DFT results

According to r²SCAN on HSE06 geometries, a Pd_{Si} center in Si (elemental silicon) (charge -1, spin 1/2, about C1 symmetry, nucleus: Si with 4 Si at 2.35 to 2.36 Å, 5.97 Å from the atom with the most spin) (remark: not the lowest state that a search found; the ground state is unsure; the isotropic part lacks core polarization) has a ²⁹Si a_iso of -38.1 MHz and an anisotropic ²⁹Si hyperfine constant b (A∥ = a + 2b) of -4.29 MHz.